gas-phase reaction Fe(acac)3 → Fe(acac)2 + acac, acac: acetylacetonato by PBE0-D3(BJ) (remark: not checked against measurements; a ground state's spin is unsure) => bond dissociation enthalpy at 298 K 200.1 kJ mol⁻¹, ΔS of reaction at T = 298 K and p = 1 bar 198 J/(mol K)
gas-phase reaction NbF4Cl → NbF4 + Cl by PBE0-D3(BJ) (remark: not checked against measurements) => bond dissociation enthalpy at 298 K 351.9 kJ mol⁻¹, ΔS of reaction at T = 298 K and p = 1 bar 138 J/(mol K)
gas-phase reaction SiCl4 → SiCl3 + Cl by r2SCAN-D4//PBE0-D3(BJ) => bond dissociation enthalpy at 298 K 441.7 kJ mol⁻¹
gas-phase reaction Al(NMe2) → Al + NMe2 by ωB97M-V//PBE0-D3(BJ) (remark: not checked against measurements) => bond dissociation enthalpy at 298 K 373.1 kJ mol⁻¹, Gibbs energy change on reaction at 298 K and 1 bar 331 kJ mol⁻¹, Gibbs energy change on reaction at 500 K and 1 bar 303 kJ mol⁻¹, Gibbs energy change on reaction at 700 K and 1 bar 276 kJ mol⁻¹
gas-phase reaction AuMe3(PMe3) → AuMe2(PMe3) + Me by ωB97M(2)//PBE0-D3(BJ) (remark: not checked against measurements) => bond dissociation enthalpy at 298 K 252.8 kJ mol⁻¹
the gas-phase reaction PMe2(SH) → PMe2 + SH by CCSD(T)//PBE0-D3(BJ) (remark: not checked against measurements) => bond dissociation enthalpy at 298 K 287.1 kJ mol⁻¹
gas-phase reaction MoO2Cl2(NCMe) → MoO2Cl2 + MeCN, NCMe: acetonitrile by PBE0-D3(BJ) (remark: this method missed its lab check) => bond dissociation enthalpy at 298 K 32.4 kJ mol⁻¹, ΔS of reaction at T = 298 K and p = 1 bar 135 J/(mol K)
the gas-phase reaction In(OEt)3 → In(OEt)2 + OEt by CCSD(T)//PBE0-D3(BJ) (remark: not checked against measurements) => bond dissociation enthalpy at 298 K 300.5 kJ mol⁻¹
gas-phase reaction TaCl4 → TaCl3 + Cl by CCSD(T)//PBE0-D3(BJ) (remark: a ground state's spin is unsure) => bond dissociation enthalpy at 298 K 409.5 kJ mol⁻¹
the gas-phase reaction Ti(MeCp)H3 → Ti(MeCp)H2 + H by PBE0-D3(BJ) (remark: not checked against measurements) => bond dissociation enthalpy at 298 K 227.3 kJ mol⁻¹, ΔS of reaction at T = 298 K and p = 1 bar 132 J/(mol K)
gas-phase reaction BBr3(NCMe) → BBr3 + MeCN, NCMe: acetonitrile by CCSD(T)//PBE0-D3(BJ) => bond dissociation enthalpy at 298 K 41.6 kJ mol⁻¹
gas-phase reaction WCl5(NHMe2) → WCl5 + HNMe2 by r2SCAN-D4//PBE0-D3(BJ) (remark: this method missed its lab check; spin-orbit coupling is treated only roughly) => bond dissociation enthalpy at 298 K 121.1 kJ mol⁻¹